Simulation summary

| compound | space group | system | theory | direction-averaged surface stress (tensile positive) [N/m] |
|---|---|---|---|---|
| PrPtAl (001) surface | Pnma, orthorhombic | terminated by Pr over Pt | DFT-r2SCAN | 2.8 |
| Cs2H2SiP4O14 (001) surface | P-1, triclinic | terminated by O over Cs | DFT-r2SCAN | 0.1 |
| Ba2RuF8 (110) surface | C2/m, monoclinic | terminated by F over Ba | DFT-r2SCAN | 1.1 |
| CsCl-type argentous fluoride (100) surface | - | terminated by half a plane of F over Ag | DFT-r2SCAN | -0.1 |
| Ruddlesden-Popper Ca3Ti2O7 (110) surface | - | terminated by O (out of CaO) over Ca (out of CaO) and O | DFT-r2SCAN | 0.4 |
| RhSn | P213 | (110) surface, ending in Sn over RhSn | DFT-r2SCAN | 2.7 |
| LaIrGe2 | Cmcm | (110) surface, ending in La over Ge | DFT-r2SCAN | 1.5 |
| ordered Mg0.5Cd0.5Te (110) surface | I-42d, tetragonal | terminated by MgCdTe2 over MgCdTe2 | r²SCAN+rVV10 | 0.2 |